FeCo3Pd3 (#44) (external pressure of 8 GPa) was studied in EAM (force field), where its volume equals 12 Å³/atom. Within DD-RSH-CAM, cubic CaSiO3 perovskite (Pm-3m) (-4.5% uniaxial strain along [001]) is found to have a theoretical band gap of 7.7 eV.